Calculated properties

## Cu1 Ga4 In1 O8 [F-43m, no. 216]
HSE06 results
net spin moment: 0.00 μ_B/atom

## Zr2TiS3H3I3 [Cm]
LDA results
heat of formation: -1.25 eV/atom

## Al2 Ru5 Ta2 Ti1 [P4/mmm, no. 123]
r2SCAN results
volume per atom: 14.6 Å³/atom

## NiAs-type scandium monotelluride [P63/mmc, no. 194], (11-20) plane strained biaxially by +2%
MACE-MPA-0 (machine-learned potential) results
strain energy Es: 6.705 meV per atom
mean in-plane stress (negative in compression): 2.018 GPa

## MgRh3B [P63/mmc]
PBEsol results
electrical resistivity at 300 K: 28.8 μΩ·cm

## ordered AlTe0.5Se0.5At [P-1, no. 2]
HSE06+D3(BJ) results
remark: doubtful
conduction-band effective mass: 0.36 mₑ

## Tl2BaCd2O4 [C2/m]
DD-RSH-CAM results
calculated minimum direct band gap: 2.858 eV

## ordered CsLi2As0.5Sb0.5 [Pmm2, no. 25]
PBEsol+D3(BJ)+SOC results
remark: without LO-TO splitting
top zone-centre optical mode: 455 cm⁻¹